Simulation summary

formula & system & method & remark & result \\
\hline
aqueous-phase Nb–O bond scission by HF + H₃O⁺ in the Nb₂O₅ model cluster NbO(OH)₂-ONbO(OH)₂ & 3 further explicit waters, etchant at 1 mol/L, its parts already together, a path on which the metal first binds the new group & ωB97M-V/SMD//B3LYP-D4 & this method missed its lab check; the change with temperature is unreliable; the metal has fewer neighbors than in many solids, so may react far more easily than its film; the metal may hold too few waters; ωB97M-V's barriers on metals are below measured ones; forms with a further bridge, which can be much lower, were left out & largest free energy barrier at 80 °C measured from the reactants or any preceding minimum 38.8 kJ mol⁻¹; log10 k (Eyring, per bond, k in s⁻¹, 80 °C, 1 M preassociated etchant) 7.1 \\
amorphous In-Ga oxide (In:Ga = 2:1) & O atom (bonded to 1 In and 2 Ga at 1.87 to 2.18 Å), defect-free, quenched sample 6 & r2SCAN with semicore states & such values missed their lab check; a learned potential made the glass & ¹⁷O quadrupole coupling constant (C_Q) 5.92 MHz \\